1. Ca1 Pd12 (P6/mmm), Ni<sub>Pd</sub> defect (10-fold site), 1 out of 36: DFT-PBEsol ΔE<sub>sub</sub> 0.0 eV
2. D0c Pt<sub>3</sub>Al: OFR2 average DOS within approximately ±0.4 eV of the Fermi level 0.506 states/eV per atom
3. Al1 Mg3 Sc4 (P4/mmm), (110) face, 7.4 Å thick film: DFT (LDA) (remark: doubtful: it includes the strain energy of another functional's geometry) specific surface energy 1.4 J m⁻²
4. Ge8SiC (Imm2), neutral Ge vacancy (site 7 of 8), 50-atom cell: DFT-r2SCAN mean outward NN displacement Δr around the defect -0.368 Å, maximum host-atom displacement 0.473 Å